Simulation summary

According to DFT-PBEsol, ordered Sn₀.₅Si₀.₅S₂ in I-4, tetragonal (remark: doubtful: it includes the strain energy of another functional's geometry) has a mixing enthalpy with respect to I-42d SnS₂ and I-42d SiS₂ of -18.39 meV per atom.